Computed values

PbBi$_6$O$_4$(PO$_4$)$_4$(001) surface (P$\bar{1}$), against: InP | band alignment (HSE06, as a correction to r²SCAN) (remark: about 0.9 eV less on a face of like energy) | barrier for holes from InP by HSE06: 1.74 eV | limiting barrier from InP by HSE06 at the most stable face: 1.68 eV